DFT results

With r2SCAN, we obtain for Fe$_2$Si$_3$ (Pbcn, No. 60) a computed VBM–CBM gap of 0.63 eV.
Calculations on LiSr2TcN4 (P21/m) with HSE06 yield a computed VBM–CBM gap of 2.33 eV.
With HSE06, we obtain for ReEuH$_9$ (P6$_3$/mmc, No. 194) a computed VBM–CBM gap of 2.45 eV.
With r2SCAN, we obtain for ZnPd$_2$Hf (Pmmn, No. 59) a computed VBM–CBM gap of 0.00 eV.
Calculations on ThAsO$_4$Cl (C2/m, No. 12) with HSE06 yield a computed VBM–CBM gap of 5.67 eV.
With HSE06, we obtain for YInSe2 (R3m) a computed VBM–CBM gap of 1.00 eV.
Calculations on MoLaO$_4$F (P2$_1$/c, No. 14) with HSE06 yield a computed VBM–CBM gap of 5.46 eV.
Calculations on Pb$_3$Eu$_5$ (I4/mcm, No. 140) with r2SCAN yield a computed VBM–CBM gap of 0.00 eV.
With HSE06, we obtain for C$_{16}$H$_{14}$O$_{10}$ (P-1, No. 2) a computed VBM–CBM gap of 3.34 eV.
Calculations on low-temperature 2H-MnBaO$_3$ with HSE06 yield a computed VBM–CBM gap of 4.01 eV.
Calculations on VCrLi$_4$Te$_2$O$_{12}$ (P1, No. 1) with HSE06 yield a computed VBM–CBM gap of 1.83 eV.
With r²SCAN+rVV10, we obtain for Ni$_2$LaCa$_3$ (C2/m, No. 12) a computed VBM–CBM gap of 0.00 eV.
With r2SCAN, we obtain for GaNi$_2$Ge$_2$ (Pmmn, No. 59) a computed VBM–CBM gap of 0.00 eV.
With r²SCAN+U, we obtain for WYSr$_2$O$_6$ (C2/m, No. 12) a computed VBM–CBM gap of 1.33 eV.
With r²SCAN+rVV10, we obtain for La$_4$Sb$_3$Te (I4/mmm, No. 139) a computed VBM–CBM gap of 0.00 eV.
Calculations on anti-Ruddlesden-Popper Sr4Sb2O (I4/mmm) with HSE06 yield a computed VBM–CBM gap of 1.54 eV.
Calculations on NbClF$_8$ (Pcca, No. 54) with r²SCAN+rVV10 yield a computed VBM–CBM gap of 3.97 eV.
Calculations on PtPo (R-3m, No. 166) with HSE06 yield a computed VBM–CBM gap of 0.00 eV.
Calculations on GaK$_5$O$_4$ (Pmmn, No. 59) with HSE06 yield a computed VBM–CBM gap of 3.45 eV.
Calculations on TlGeSbO$_6$ (P-31c, No. 163) with HSE06 yield a computed VBM–CBM gap of 2.25 eV.
Calculations on Bi-2212 (Cu$_2$Bi$_2$CaSr$_2$O$_8$) (I4/mmm, No. 139) with HSE06 yield a computed VBM–CBM gap of 0.00 eV.
Calculations on K3PrDy2O6 (C2/m) with HSE06 (remark: 4f levels left out) yield a computed VBM–CBM gap of 5.31 eV.
Calculations on AgTlRbBr$_6$ (C2, No. 5) with HSE06 yield a computed VBM–CBM gap of 1.16 eV.
With r2SCAN, we obtain for Ta5Mn6Al (Immm) a computed VBM–CBM gap of 0.00 eV.